Crystal & Symmetry & Case & Theory & Remark & Formation energy [eV] \\
\hline
Sr3Ta4O12 & Im-3 & neutral O_i, 38-atom cell, chemical potentials of the pure elements & PBEsol & - & -2.1 \\
RbTaP2O8 & C2/m & neutral Ta_i, 36-atom cell, chemical potentials of the pure elements & r2SCAN & - & 4.7 \\
K4RuN6O12 & R-3 & neutral K vacancy (site 2 of 2), 46-atom cell, from the pure elements & PBEsol & - & 4.2 \\
FePtNi & P4mm & neutral Pt vacancy (next to 5 Fe and 8 Pt), 24-atom cell, from the pure elements & SevenNet-l3i5 (machine-learned potential) & - & 1.3 \\
In8P3As2Sb3 & Cm & neutral V_In (site 8 of 8), 48-atom cell, chemical potentials of the pure elements & MACE-MPA-0 (machine-learned potential) & - & 2.6 \\
BaCa2ZnSe4 & Cmcm & neutral V_Se (next to 4 Ca), 32-atom cell, chemical potentials of the pure elements & r2SCAN & - & 4.9 \\
MgHgZn4S6 & P3m1 & neutral Mg_Zn (site 1 of 4), 36-atom cell, chemical potentials of the pure elements & PBEsol+D3(BJ) & doubtful: it includes the strain energy of another functional's geometry & -1.5 \\
Ta3W3Mo & Cm & neutral V_Mo, 28-atom cell, chemical potentials of the pure elements & PET-OMAD-S (machine-learned potential) & - & 3.8 \\
LaAg2Al3 & P6/mmm & neutral Al_i, 36-atom cell, chemical potentials of the pure elements & r2SCAN & - & 1.9 \\
InB4P5 & Cm & neutral V_P (next to 3 B), 30-atom cell, chemical potentials of the pure elements & PET-OMat-S (machine-learned potential) & - & 1.7 \\
HfSn2GeO8 & Immm & neutral Ge-on-Sn antisite, 24-atom cell, from the pure elements & PBEsol & - & 0.4 \\
Ga2B4As3Sb3 & P3m1 & neutral V_Ga (next to 3 As and 1 Sb), 36-atom cell, chemical potentials of the pure elements & HSE06 & doubtful: it includes the strain energy of another functional's geometry & 2.6 \\